Simulation summary

crystal, symmetry, method, result
KAgCl2 (potassium dichloroargentate), Pmn21, r2SCAN, magnetization M 0.0 μB per atom
InSnPS, P3m1, HSE06, calculated electronic band gap 1.1 eV